DFT results

1. AsBO₃Sr₃ [P6₃/mmc]: DFT (PBEsol) mean electron effective mass 0.25 m_e